{"formula": "VO(OH)2", "sg": "C2/c", "xc": "r2SCAN+U+rVV10", "magnitude of the H quadrupole coupling constant [MHz]": 0.192, "frequency of the uppermost H NQR line [MHz]": 0.145}
{"formula": "CuNiRhO4", "sg": "Imma, orthorhombic", "xc": "r2SCAN+U", "magnitude of the Ni quadrupole coupling constant [MHz]": 3.30, "frequency of the uppermost Ni NQR line [MHz]": 1.68, "EFG tensor eigenvalue Vzz for Rh [×10²¹ V/m²]": 5.17, "EFG asymmetry parameter η at the Rh site": 0.78}
{"formula": "TiTaB4", "sg": "P6/mmm, hexagonal", "xc": "r2SCAN meta-GGA", "magnitude of the Ta quadrupole coupling constant [MHz]": 642, "frequency of the uppermost Ta NQR line [MHz]": 138, "EFG tensor eigenvalue Vzz for B [×10²¹ V/m²]": 0.14, "EFG asymmetry parameter η at the B site": 0.00, "magnitude of the B quadrupole coupling constant [MHz]": 0.138, "frequency of the uppermost B NQR line [MHz]": 0.069}
{"formula": "Zr2CrPt", "sg": "P4/mmm", "xc": "r2SCAN meta-GGA", "magnitude of the Cr quadrupole coupling constant [MHz]": 11.6, "frequency of the uppermost Cr NQR line [MHz]": 5.78}